{"compound": "zinc-blende GeSi", "space_group": "F-43m, cubic", "system": "Si_i defect, alloy with ordered site occupancy, spin-only moment 1 μ_B at charge state +1, 0 μ_B at charge state 0", "method": "DD-r²SCAN", "remark": "one charge is never the lowest (negative U); one vibration describes it poorly; the carrier changes its orbital on the way; such barriers missed their lab check, and real ones can be far lower", "Marcus capture barrier (electron capture at charge +1) [eV]": 0.28, "classical capture barrier from the configuration-coordinate curves (hole capture at charge 0) [eV]": 0.03, "Marcus capture barrier (hole capture at charge 0) [eV]": 0.03}
{"compound": "4H-SiC:As (P63mc, [As] = 3.0×10²¹ cm⁻³, 6.25% of Si sites)", "system": "charge-neutral periodic doping, quasicubic site bonded to 4 carbon atoms, cell fixed to the undoped r2SCAN lattice, dopant site symmetry 3m, no spin-orbit interaction", "method": "r²SCAN", "remark": "the same calculation in HSE06 missed its lab check; another form is close in energy, and other methods may prefer it", "optical effective mass along c (undoped host with as many electrons in rigid bands) [m_e]": 1.37, "optical effective mass perpendicular to c (undoped host with as many electrons in rigid bands) [m_e]": 0.388}
{"compound": "the gas-phase dissociative ionization e⁻ + RuFCl2 → RuCl2⁺ + F + 2 e⁻", "method": "CCSD(T)//ωB97X-D3(BJ)", "remark": "not checked against measurements", "thermochemical threshold energy at 0 K [eV]": 13.04}
{"compound": "amorphous HfO2 film surface with an areal OH density of 6.7/nm²", "system": "reaction [C4H12NSi]* + Ru(tmm)(CO)3 → [C4H12NSi]Ru(tmm)(CO)2* + CO (Ru(tmm)(CO)3 = tricarbonyl(trimethylenemethane)ruthenium) at a full inhibitor layer of bis(dimethylamino)dimethylsilane (bound by SiMe2(NMe2)2 + H* → SiC4H12N* + C2H7N; 1.7 per nm²), less one molecule per cell,, lateral cell area: 1.19 nm²", "method": "r²SCAN+rVV10", "remark": "not checked against measurements; one patch of a glass that a learned potential made", "reaction energy (from the separated reactants to the adsorbed products) [eV]": 0.54, "reaction energy (from the separated reactants to the separated products) [eV]": 1.05}